Simulation summary

Formula; Space group; Functional; Formation energy [eV/atom]
AuSrLiGe; F-43m, No. 216; PBE; -0.42
Be5Cl4F6; P-4, No. 81; r2SCAN; -2.75
AlLaF6; Fm-3m, No. 225; r2SCAN0; -4.24
ThAsS; P4/nmm, No. 129; PBE; -1.56
BaTl2Cl4; P4/mmm, No. 123; r2SCAN+rVV10; -1.94
Cd3SbSe4I; P63mc, No. 186; r2SCAN+D4; -0.59
Li2SrTe2; P-3m1; r2SCAN+rVV10; -1.52
IrNi2Hf3H3; C2/c, No. 15; r2SCAN; -0.54
BiAuLiNa; Amm2, No. 38; PBE; -0.38
Ti3Tc2; I4/mmm; PBEsol; -0.41
Hg2SiO4; P42/n, No. 86; HSE06; -1.39
Sr3Fe4O7; Cmmm; r2SCAN+U; -2.17
cubic cesium strontium chloride; Pm-3m, No. 221; HSE06; -2.46
Cr5Li13O18; Cm, No. 8; r2SCAN+U+rVV10; -2.15
FeMn2RbS4; P2, No. 3; r2SCAN; -1.04
WCrHoO6; Pna21, No. 33; r2SCAN+U; -2.86